DFT results

| Crystal | Space group | Functional | Remark | Result |
|---|---|---|---|---|
| monoclinic YAl3Se6 | No. 11 | r2SCAN+rVV10 | - | calculated direct gap Eg^dir 1.49 eV |
| NaSrSb | P-62m | G0W0@r2SCAN (with r2SCAN's spin-orbit coupling added) | - | calculated G0W0+SOC direct band gap 1.87 eV; calculated energy difference between the lowest direct and fundamental quasiparticle gaps (G₀W₀ including spin–orbit coupling) 0.00 eV |
| orthorhombic LaRuF7 | No. 65 | r2SCAN+rVV10 | the magnetic order is undecided | total magnetic moment per atom 0.00 μ_B/atom |
| trigonal BiGeS4 | No. 147 | r2SCAN+rVV10 | - | volume per atom 23.4 A^3/atom |